Simulation summary

According to PBEsol, the (110) cubic PdRhScMg surface [F-43m] (t_film = 8.9 Å) has a γ_surf of 1.52 J/m².